How well do first-principles methods describe Dy3Al5O12 (Ia-3d)?

Density: calculated: HSEsol 6.4 g/cm³; HSE06+D3 6.42 g/cm³; DFT (r2SCAN) 6.26 g/cm³ | lab: 6.15 g/cm³ (garnet); 6.19 g/cm³ (garnet); 6.2 g/cm³ (garnet)